DFT results

## PH3 adsorbed on bare Mo(110), coverage 0.89 per nm², reacted: split into P (on Mo) and 3 × H (on Mo), 3 P-H bonds opened
r2SCAN+rVV10 results
remark: this method missed its lab check; other products may be lower
reactive adsorption energy from the gas (negative if exothermic): -4.94 eV